When the palladium interstitial (Pd_i) in baddeleyite-type hafnium oxide is calculated with DD-RSH-CAM (remark: a lower state may be missing; less sure for a partly filled d or f shell; this method missed its lab check), the (2+/1+) double donor level above the valence band is 3.53 eV, the (2+/1+) double donor level below the conduction band is 3.26 eV, the (1+/0) donor level above the valence band is 4.08 eV, the (1+/0) donor level below the conduction band is 2.71 eV, the (0/2-) transition level above the valence band is 5.79 eV and the (0/2-) transition level below the conduction band is 0.99 eV.

We ran ωB97M-V//ωB97X-D3(BJ) on the polar dissociation of an isolated TaH5 molecule to TaH4⁺ and H⁻ by electron impact (remark: not checked against measurements) and found that its thermodynamic threshold energy at 0 K is 9.76 eV.